{"compound": "cubic W", "space_group": "Im3̄m", "system": "suspended (110)-oriented film, 1.12 nm in thickness,, thickness: 5 atomic layers, top-side adsorbate: ordered N at 7 atoms/nm², temperature: 300 K, transport direction: [11̄1̄]", "method": "PBEsol + non-self-consistent spin-orbit coupling on rescaled r2SCAN geometries", "remark": "not checked against measurements", "ballistic-limit G/W [G₀/nm]": 11.5, "ballistic conductance per unit area [×10¹⁵ S/m²]": 0.800, "ratio of ballistic conductance per cross-sectional area to that of the bulk": 0.920, "conductivity relative to bulk at the same constant relaxation time": 0.614, "G_bal/G_bal,clean along the same crystal direction": 0.713}
{"compound": "zinc-blende Si₀.₅Ge₀.₅", "system": "Pt substitutional on Si (PtSi), an ordered alloy, charge +1, spin 1/2, about C3v symmetry, nucleus: Ge with 3 Si at 2.39 to 2.40 Å and 1 Pt at 2.42 Å, 2.42 Å from the atom with the most spin", "method": "HSE06", "remark": "sensitive to the k-mesh; the isotropic part lacks core polarization", "smallest-magnitude principal value of the ⁷³Ge hyperfine tensor [MHz]": -28.7, "⁷³Ge principal hyperfine coupling constant of intermediate magnitude [MHz]": -28.7, "largest-magnitude principal value of the ⁷³Ge hyperfine tensor [MHz]": -64.0}
{"compound": "HfZrO4", "space_group": "Pc", "system": "Al on Zr's site next to Ta on Hf's site, polar orthorhombic phase, Hf and Zr in alternate (001) planes, charge -1, spin 1/2, about C1 symmetry, nucleus: Ta with 7 O at 2.01 to 2.29 Å, part of the defect and with the most spin", "method": "HSE06", "net spin within the atom's Voronoi cell [electrons]": 0.686, "PAW-sphere s spin population of the atom [electrons]": 0.078, "atomic p spin population ρ_p (PAW sphere) [electrons]": 0.002, "integrated d spin density inside the atomic PAW sphere [electrons]": 0.672, "atomic f spin population ρ_f (PAW sphere) [electrons]": 0.001}
{"compound": "diffusion of the pair of substitutional Zn and a vacancy on Al sites along the Σ3 (112)[1-10] symmetric tilt grain boundary in CsCl-type IrAl", "method": "r2SCAN", "remark": "not checked against measurements", "energy change on moving the defect from bulk IrAl to the boundary (negative if energetically favourable) [eV]": 0.38}
{"compound": "bare molybdenum (110) substrate", "system": "band of the rock of CH3 bonded to C (mixed with the bend of CH bonded to two C and N; the 4th highest in wavenumber of 8 such; 2 modes per cell) at the reacting site after the step SiH3(NiPr2) → SiH3* + NiPr2*, cell area 1.1 nm²", "method": "r2SCAN+rVV10", "remark": "such values missed their lab check in r2SCAN+rVV10; the product may have lower forms", "intensity-weighted average harmonic wavenumber [cm-1]": 880, "harmonic wavenumber after deuteration (H → D) [cm-1]": 642}
{"compound": "amorphous In-Zn oxide (In:Zn = 1:5)", "system": "O atom (bonded to 3 In and 1 Zn; 3.78 Å from the defect) at interstitial H (charge +1; as a hydroxyl; nearest metals Zn at 2.4 Å, Zn at 2.5 Å, Zn at 2.5 Å, Zn at 2.6 Å and Zn at 2.6 Å)", "method": "r2SCAN", "remark": "such values missed their lab check; a learned potential made the glass; includes a lasting rearrangement of the glass; the sign means little, as η is near 1", "¹⁷O quadrupole coupling constant (C_Q) [MHz]": -2.55, "electric field gradient asymmetry parameter": 0.97}
{"compound": "tetragonal Ru₂Al₃", "space_group": "I4/mmm", "system": "random substitution of ruthenium by fluorine, concentration 15% on the ruthenium sublattice, 6.0 per 100 sites overall", "method": "PBEsol", "remark": "many defects may have changed form on relaxing; not fully relaxed", "d_min(F–F) [Å]": 2.26, "smallest separation between any fluorine atom and its nearest ruthenium neighbour [Å]": 2.22, "smallest separation between any fluorine atom and its nearest aluminum neighbour [Å]": 1.80, "d_min(Ru–Ru) [Å]": 2.92, "smallest separation between any ruthenium atom and its nearest aluminum neighbour [Å]": 2.36, "d_min(Al–Al) [Å]": 2.51}
{"compound": "bixbyite In₂O₃", "space_group": "Ia3̄", "system": "Al–Zn defect pair (AlIn–ZnIn), charge 0, spin 1/2, on the In site with 6 O at a mean 2.18 Å and the In site with 6 O at a mean 2.19 Å, about C1 symmetry, nucleus: In with 6 O at 2.12 to 2.24 Å, 2.24 Å from the atom with the most spin", "method": "DD-PBE0 on HSE06 geometries", "remark": "a lower, rearranged state exists", "indium-115 quadrupole coupling constant eQV_zz/h [MHz]": -161, "net spin within the atom's Voronoi cell [electrons]": -0.007}
{"compound": "P on Ru's site in amorphous Ru50Ti50", "system": "mean over sites", "method": "PBEsol on r2SCAN geometries", "remark": "not checked against measurements; a learned potential made the glass; sites were chosen for an easy hop of the host's atom", "vacancy binding energy, E_b, with a neighbouring Ru vacancy (positive if attractive) [eV]": 0.09, "ΔE‡ for the hop into a neighboring Ru vacancy [eV]": 0.47}
{"compound": "reaction Ni(Me-amd)2* → Ni(CH3NC(CH3)NCH2)(Me-amd)* + H* on Ni/Si-terminated NiSi(111) precovered with 2.6 N(CH3)2 per nm²", "system": "1.54 nm² cell, Me-amd: N,N'-dimethylacetamidinate", "method": "harmonic transition-state theory on RPBE//rev-vdW-DF2", "remark": "the surface itself rearranges; the layer rearranges into a higher form than its reference, and a lower one may exist; only an estimate, as no saddle converged; may be too fast, as any rise to the separated fragments isn't counted", "base-10 logarithm of the reaction probability per incident gas molecule at 300 °C, if not blocked by the layer": -30.1}
{"compound": "TaN(001)/a-Al₂O₃/TaN(001) stack with 4.8 extra O atoms per nm²", "system": "Al atom (bonded to 5 O at 1.93 to 2.13 Å and 1 C at 1.94 Å; bonded to the added C; 4.0 Å into the amorphous Al2O3 from the electrode's outer plane) at C on O's site (2.1 Å into the amorphous Al2O3 from the electrode's outer plane) in a stack", "method": "r2SCAN ΔSCF", "remark": "atoms' shifts narrowly missed their lab check; one small model of the interface; the stack has a lower, rebuilt form; the oxide's binding energies are probably too high", "Al 2p BE (vs. E_F, calibrated to one measured line) [eV]": 74.53}
{"compound": "aqueous oxidation of the Si-C bond of Si(OSiH₃)₂(OH)-CH₃ (a cluster model of a low-k organosilicate) by peracetic acid", "system": "3 extra explicit H2O, [etchant] = 1 M, multistep oxidation pathway", "method": "B3LYP-D4/C-PCM", "remark": "this method missed its lab check", "G(top) − G(bottom) at 25 °C for the two points that set the ωB97M-V barrier [kJ/mol]": 131.8}
{"compound": "O-substituted 2H-MoS₂ (P63/mmc, 2.08% of S replaced, N_O = 7.7×10²⁰ cm⁻³)", "system": "neutral dopants periodically arranged in the layered bulk, cell fixed to the undoped r2SCAN+rVV10 one, spin-orbit interaction omitted", "method": "LAK on r2SCAN+rVV10 geometries", "remark": "not checked against measurements", "E_c(K) − E_CBM in the undoped host [eV]": 0.040, "change on doping of the K conduction-band valley energy relative to E_C [eV]": -0.072}
{"compound": "amorphous-phase HfSiO₄", "system": "reaction Hf-O + CH3OH → Hf-OCH3 + H-O of one molecule with one Hf-O bond, at one 2 Å bond selected for a low transition-state energy, attacked Hf coordinated by 6 O, leaving O by 1 Si and 1 Hf, Hf–O–Si angle 164°", "method": "r2SCAN on r2SCAN+rVV10 geometries", "remark": "barely checked against measurements; a learned potential made the glass; other bonds change too; probably about 0.2 eV too low, to judge by coupled cluster on molecules; the search is unsure in glasses with a metal", "relative TS energy ΔE_TS (w.r.t. the gas-phase reactant and guest-free glass) [eV]": -0.22}
{"compound": "a-InGaZnO (In:Ga:Zn = 2:3:1)", "system": "Zn atom (bonded to 5 O; 2.63 Å from the defect) at interstitial H (charge -1; as H on metal; nearest metals In at 1.8 Å, Ga at 1.9 Å, In at 2.5 Å, Zn at 2.6 Å and In at 3.2 Å)", "method": "LAK on r2SCAN geometries", "remark": "such values missed their lab check; a learned potential made the glass; usually not the lowest form at this charge", "⁶⁷Zn C_Q [MHz]": -5.3}
{"compound": "a-InGaZnO (In:Ga:Zn = 5:1:6)", "system": "Zn atom (bonded to 5 O; 3.95 Å from the defect) at interstitial H (charge +1; as a hydroxyl; nearest metals Zn at 2.4 Å, Ga at 2.6 Å, Zn at 2.6 Å, Zn at 2.7 Å and In at 2.8 Å)", "method": "r2SCAN", "remark": "not checked against measurements; a learned potential made the glass; without the cell's charged background, about 0.2 eV higher per unit of positive charge; with the core hole its sign may differ", "initial-state zinc 1s core-electron binding energy minus its mean value in the film without defects [eV]": -0.11, "initial-state ΔBE(Zn 1s) vs. the same atom without the defect [eV]": 0.20}
{"compound": "F-terminated amorphous HfO₂ (6.7 F nm⁻²)", "system": "surface Hf atom (bonded to 3 O and 3 F, and to Cl of the adsorbate; 2.7 Å below the adsorbate-free surface's top heavy atom) beside reacted Si2Cl6 (split into Cl5FSi2 (with F from the slab, on Hf) and Cl (on Hf)), adsorption density 0.84 nm⁻²", "method": "r2SCAN ΔSCF on r2SCAN+rVV10 geometries", "remark": "its lab check passed, but had no case like this; one small patch, and a learned potential made the glass; the surface is metastable, as it has a lower form; other products may be lower; less sure for a transition metal in a compound", "hafnium 4f7/2 core-electron binding energy shift (ΔCEBE) from the same level in the substrate [eV]": 0.86, "Hf 4f7/2 BE shift from the substrate line (initial-state part only) [eV]": 0.74, "final-state contribution to the Hf 4f7/2 core-level shift relative to the substrate peak [eV]": 0.12}
{"compound": "a-InGaZnO (In:Ga:Zn = 1:3:2)", "system": "Ga atom (neighbours O at 1.81, 1.83, 1.91 and 1.95 Å; nearest metal Zn at 2.96 Å; 3.86 Å from the defect) at interstitial H (charge +1; as a hydroxyl; nearest metals Ga at 2.3 Å, Ga at 2.4 Å, Zn at 2.5 Å, Zn at 2.9 Å and Ga at 3.1 Å)", "method": "r2SCAN", "remark": "not checked against measurements; a learned potential made the glass; includes a lasting rearrangement of the glass; without the cell's charged background, about 0.2 eV higher per unit of positive charge; with the core hole its sign may differ", "initial-state gallium 1s core-electron binding energy minus its mean value in the film without defects [eV]": 0.34, "initial-state ΔBE(Ga 1s) vs. the same atom without the defect [eV]": 0.21}
{"compound": "the reaction SiH3Cl* → SiH3* + Cl* on Co/Si-terminated CoSi(100) precovered with 1.3 iPr-amd per nm²", "system": "1.56 nm² cell, iPr-amd: N,N'-diisopropylacetamidinate", "method": "rev-vdW-DF2", "remark": "this method missed its lab check on clean surfaces' barriers; it may split as it lands; the barrier may be too high, as the path starts above the reactants' lowest state", "energy barrier for the surface reaction from the adsorbed initial state [eV]": 0.59}
{"compound": "H₂O on the (111) surface of iridium precovered with 2.9 CH₂CHCH₂ species per nm²", "system": "surface cell area 1.03 nm²", "method": "rev-vdW-DF2", "remark": "this method missed its lab check on clean surfaces; it binds differently on the clean surface", "change in adsorption energy relative to the clean surface (positive = weaker binding) [eV]": 0.17}
{"compound": "an adlayer of Al(CH3) on Al/Cu-terminated θ-CuAl2(101)", "system": "1.41 nm² cell", "method": "rev-vdW-DF2", "eΦ at an adsorbate coverage of 0.7 per nm² [eV]": 4.53, "mean net charge per adsorbate from Bader analysis, coverage 0.7 per nm² [e]": 0.45, "eΦ at an adsorbate coverage of 4.3 per nm² [eV]": 4.50, "mean net charge per adsorbate from Bader analysis, coverage 4.3 per nm² [e]": 0.38, "eΦ at an adsorbate coverage of 5.7 per nm² [eV]": 4.54, "mean net charge per adsorbate from Bader analysis, coverage 5.7 per nm² [e]": 0.39}
{"compound": "interstitial H near the interface of SiO2 on GaN(1-100)", "system": "2.1 Å into the amorphous SiO2 from interface 1, bonded to 1 O at charge +1, bonded to 1 Ga at charge -1", "method": "r2SCAN", "remark": "one site in one model; one charge is only metastable; the H stays a proton, with its electrons on the stack's own atoms; the same calculation in HSE06 missed its lab check", "+1/0 CTL relative to the GaN VBM [eV]": 2.87}
{"compound": "Bi_4/4H-SiC(0001) with each topmost Si atom capped by one H", "system": "minimum-energy configuration found, non-reacted with the surface", "method": "HSE06+D3(BJ)//r2SCAN+rVV10", "remark": "the same calculation in r2SCAN+rVV10 missed its lab check; rests on an intact structure that is metastable against reacting with the surface", "binding energy per atom relative to isolated adatoms (positive = bound) [eV]": 1.97}
{"compound": "gas-phase dissociation Fe(cod) → Fe + cod", "system": "cod: 1,5-cyclooctadiene", "method": "ωB97M-V//ωB97X-D3(BJ)", "remark": "not checked against measurements; spin-contaminated", "0 K bond dissociation energy [eV]": 0.65}